| Crystal | System | Method | Remark | C_Q (e²qQ/h) of ⁷¹Ga [MHz] |
|---|---|---|---|---|
| amorphous Ga-Zn mixed oxide with a molar Ga-to-Zn ratio of 5:1 | Ga atom (bonded to 4 O at 1.80 to 1.92 Å), non-defective cell, melt-quench realization 5 | HSE06 on r2SCAN geometries | such values missed their lab check; a learned potential made the glass | 19.1 |